DFT results

We ran GGA-PBE on tetragonal CuGe₂Sn₃O₆ in P4mm, No. 99 (remark: doubtful: it includes the strain energy of another functional's geometry) and found that its formation energy is -1.0 eV per atom.
When AlGa3Bi4 in P-43m is calculated with PET-OMAD-S (machine-learned potential), the formation energy is 0.1 eV per atom.
We ran GGA-PBEsol on orthorhombic GeBi₂Se₂Te₂ in Imm2, No. 44 and found that its formation energy is -0.1 eV per atom.
When monoclinic ordered Sn₀.₂₅Ge₀.₃₇₅Si₀.₃₇₅ in Pm, No. 6 is calculated with GGA-PBE, the formation energy is 0.1 eV per atom.
When PbZrCl6 in Pmma is calculated with r²SCAN (remark: doubtful: it includes the strain energy of another functional's geometry), the formation energy is -1.5 eV per atom.
We ran r²SCAN on rhombohedral Ga₂InLuO₆ in R3, No. 146 (remark: doubtful: it includes the strain energy of another functional's geometry) and found that its formation energy is -2.4 eV per atom.
We ran LAK on hexagonal Mo₂N (dimolybdenum nitride) in P6₃/mmc, No. 194 (remark: doubtful: it includes the strain energy of another functional's geometry) and found that its formation energy is -0.3 eV per atom. In the lab, Mo2N (phase not stated) shows a formation enthalpy of -19.5 kcal/mol (298.15 K, combustion calorimetry).
When orthorhombic MgCaF₄ in Pmn2₁, No. 31 is calculated with PBE+D3, the formation energy is -3.8 eV per atom.
When rhombohedral SnAlMo₂Ti₄ in R3̄m, No. 166 is calculated with GGA-PBE, the formation energy is -0.3 eV per atom.
When In4PSb3 in P-4m2 is calculated with SevenNet-l3i5 (machine-learned potential), the formation energy is -0.1 eV per atom.
When orthorhombic SnGeSi₂O₈ in Pmmm, No. 47 is calculated with vdW-DF-cx (remark: doubtful: it includes the strain energy of another functional's geometry), the formation energy is -2.1 eV per atom.
When orthorhombic Zr₂AlKO₆ in Amm2, No. 38 is calculated with r²SCAN (remark: doubtful: it includes the strain energy of another functional's geometry), the formation energy is -3.0 eV per atom.
When rhombohedral InAuAsCl in R3m, No. 160 is calculated with MACE-MPA-0 (machine-learned potential), the formation energy is -0.2 eV per atom.
We ran GGA-PBE on hexagonal Co₄GeBi in P6̄m2, No. 187 (remark: doubtful) and found that its formation energy is 0.4 eV per atom.
We ran GGA-PBE on trigonal Cd₂Hg₂S₃Se in P3m1, No. 156 and found that its formation energy is -0.4 eV per atom.
We ran SCAN on hexagonal AgCo in P6̄m2, No. 187 and found that its formation energy is 0.4 eV per atom.
We ran GGA-PBEsol on monoclinic Ta₂FeBiO₈ in Cm, No. 8 and found that its formation energy is -2.2 eV per atom.
When monoclinic PtTiS₂Se₂ in P2/m, No. 10 is calculated with GGA-PBE (remark: doubtful: it includes the strain energy of another functional's geometry), the formation energy is -0.7 eV per atom.
When tetragonal SnCuBaS₄ in I4mm, No. 107 is calculated with SevenNet-l3i5 (machine-learned potential), the formation energy is -0.6 eV per atom.
When hexagonal As₂Si₃O₉ in P6₃/m, No. 176 is calculated with PBE+D3, the formation energy is -2.1 eV per atom.
When monoclinic Ti₂FeP₂Cl₂ in Cm, No. 8 is calculated with GGA-PBEsol (remark: doubtful), the formation energy is -0.9 eV per atom.
When monoclinic AgNaH₂O₂ in Pm, No. 6 is calculated with PBE+D4 (remark: doubtful: it includes the strain energy of another functional's geometry), the formation energy is -0.9 eV per atom.
When orthorhombic Li₃PSeS₃ in Aem2, No. 39 is calculated with DFT-LDA (remark: doubtful: it includes the strain energy of another functional's geometry), the formation energy is -1.0 eV per atom.
When PbCdSeTe in P3m1 is calculated with r2SCAN+rVV10, the formation energy is -0.4 eV per atom.